Computed values

Zn3MoN4 (Pmn21), -1% biaxial strain in the (001) plane
functional: r2SCAN meta-GGA
E_strained − E_unstrained: 2.231 meV atom⁻¹
average of the two in-plane principal stresses (tension taken as positive): -2.985 GPa

trigonal MgCd3Hg2Te6 (P3m1, #156), uniaxially strained by +2.4% along [1-100]
functional: GGA-PBEsol
E_strained − E_unstrained: 2.337 meV atom⁻¹
uniaxial normal stress (compression negative): 0.926 GPa